DFT results

fourth transition state in the aqueous cleavage of the Si-O bond of SiF3-OH by H3PO4, 3 further explicit waters, etchant at 1 mol/L, associative path; at this point: Si-O breaks / ωB97M-V/SMD//B3LYP-D4 / Si-O Wiberg bond order (bond to the leaving group): 0.04 / intrinsic atomic orbital charge on the central Si: 2.04 e / intrinsic atomic orbital charge on the leaving O: -0.72 e